Calculated properties

PbGaSbO4 [P42/m] / r²SCAN / ΔHf -1.6 eV/atom
O16Sc4TeTi4 [P-1] / r²SCAN / ΔHf -3.2 eV/atom
Zr5Ag2H8 [I4/mmm] / GGA-PBEsol / ΔHf -0.5 eV/atom
Ge2SbTe4 [R-3m] / r2SCAN+rVV10 / ΔHf -0.1 eV/atom
Mg2N9Nb4Ti3 [Fm-3m] / r²SCAN / ΔHf -1.4 eV/atom
La6O12U [R-3] / r²SCAN / ΔHf -3.7 eV/atom
Be3CdHgSe5 [P21] / r2SCAN+rVV10 / ΔHf -0.7 eV/atom
AlGe8 [C2/m] / r²SCAN / ΔHf 0.0 eV/atom
F7O11Rb6SbTe5 [P-1] / r2SCAN+rVV10 / ΔHf -2.0 eV/atom
C3La2N6 [R-3c] / HSE / ΔHf -0.8 eV/atom [experimental value: C3La2N6 (phase not stated): formation enthalpy = -0.903 eV/atom (298 K)]
BeB12H12 [C2/m] / HSEsol / ΔHf -0.2 eV/atom
Bi2Ta7W6 [P4/mmm] / r²SCAN / ΔHf 0.0 eV/atom
Hf5N3Sc [C2/m] / r²SCAN / ΔHf -1.3 eV/atom
Er2RhSi3 [P63/mmc] / r²SCAN / ΔHf -1.0 eV/atom
B3PdSc [P-6m2] / GGA-PBEsol / ΔHf -0.5 eV/atom
C6CsNb12O6 [P-31m] / r²SCAN / ΔHf -1.4 eV/atom
Nb3S4 [P63/m] / B3LYP / ΔHf -1.3 eV/atom
Ge3MnNb2Zr3 [Pmmn] / r²SCAN / ΔHf -0.7 eV/atom
CdZn6O7 [R3] / HSE / ΔHf -1.4 eV/atom
Rh5Ge4 [R3] / GGA-PBEsol / ΔHf -0.4 eV/atom
Cu4CdZnGe2O8 [P2/c] / HSEsol / ΔHf -1.2 eV/atom
HfNi2Y [Amm2] / r²SCAN / ΔHf -0.4 eV/atom
MgO2Zn [P2/m] / r²SCAN / ΔHf -2.2 eV/atom
BBi2Hf2Hg [C2/m] / GGA-PBEsol / ΔHf -0.3 eV/atom